According to r2SCAN+rVV10, sodium bismuth fluoride (P3) has a bulk modulus of 77 GPa.
At the r2SCAN+U level, Y2MnO4 (I4/mmm) shows an energy of formation of -3.21 eV/atom.
According to r²SCAN, Y2Be2O5 (Pc) has a density of 4.67 g/cm³, an energy above competing phases of 204 meV/atom and a cohesive energy of 6.61 eV/atom.
According to r2SCAN+rVV10, IrSeBr (P63mc) has a volume of 22.8 Å³/atom.
According to GGA-PBE, Ti8O (P-3m1) has a density of 4.68 g/cm³, an energy above competing phases of 63 meV/atom, a cohesive energy of 5.62 eV/atom and a states at Fermi level of 0.87 per eV per atom.
According to r2SCAN+D3, BiTeI (P63mc) has a volume of 38.9 Å³/atom.
According to HSE, InAl2P3 (Cmc21) has a calculated band gap of 2.54 eV.
According to r²SCAN, LaPt (Cmcm) has a net moment of 0.00 μB/atom.
At the HSE level, lithium thioantimonite (R3c) shows a calculated band gap of 3.31 eV.
At the r²SCAN level, Li2GeVO5 (P4/nmm) shows a net moment of 0.11 μB/atom.
According to r²SCAN, IrTeBr (P63mc) has an electronic permittivity by r2SCAN of 9.17.
At the r2SCAN+U level, Ca3Co5O10 (P-1) shows an energy of formation of -1.92 eV/atom.
At the r2SCAN+rVV10 level, TlAsO3 (P-31c) shows a density of 6.99 g/cm³, an energy above competing phases of -28 meV/atom and a cohesive energy of 4.08 eV/atom.
According to r2SCAN+U+rVV10, cubic perovskite cesium manganese chloride has a net moment of 0.00 μB/atom.
At the r²SCAN level, calcium magnesium carbonate (R32) shows a density of 2.81 g/cm³ and a cohesive energy of 5.89 eV/atom. As measured, CaMg(CO3)2 (dolomite, R-3) has a density of 2.87 g/cm³.
At the r²SCAN level, Fe4Co2NiIr (P4/mmm) shows a net moment of 2.21 μB/atom.
According to HSE, dysprosium aluminate (Pnma) has a density of 7.80 g/cm³ and an energy above competing phases of 0 meV/atom. Measurements on it find a density of 7.702 g/cm³ (perovskite, from unit-cell volume).
According to r2SCAN+rVV10, RaBaSiS4 (Pnma) has a volume of 26.4 Å³/atom.
At the r²SCAN level, FeRuO3F2 (Cc) shows a net moment of 0.00 μB/atom.
According to r²SCAN, HfMnH3 (Cmcm) has a net moment of 0.00 μB/atom.
According to r2SCAN+rVV10, europium oxychloride (R-3m) has a calculated least direct gap of 0.28 eV.
According to r2SCAN+rVV10, MoSiN2S (P3m1) has a volume of 12.5 Å³/atom.
According to r²SCAN, tetragonal strontium stannate has an electronic permittivity by r2SCAN of 3.94.
According to GGA-PBE, Na3H(OH)2 (Cccm) has a volume of 13.8 Å³/atom.
According to r²SCAN, RbTa(BO3)2 (R-3m) has a bulk modulus of 69 GPa.
According to HSE, Li2NiO2 (Immm) has a bulk modulus in HSE06 of 110 GPa, a shear modulus in HSE06 of 59 GPa and a Young's modulus in HSE06 of 150 GPa.
According to r²SCAN, RbAs2F7 (C2/c) has an energy of formation of -2.43 eV/atom.
At the r²SCAN level, PtZn2In (Cmcm) shows a net moment of 0.00 μB/atom.
According to r2SCAN+rVV10, Ba2ScO3I (P4/nmm) has a bulk modulus of 44 GPa.
At the r2SCAN+rVV10 level, Bi2HgSe4 (C2/m) shows a volume of 31.3 Å³/atom.
At the r2SCAN+D4 level, ZnSe·2H2O (Pmn21) shows a calculated band gap of 2.76 eV.
At the PBE linear response level, ScHfFe4 (F-43m) (transition: Curie) shows a Curie-Weiss temperature by linear response of 1143 K, a magnon bandwidth by linear response of 563 meV and a spin-wave stiffness by linear response of 586 meV Å².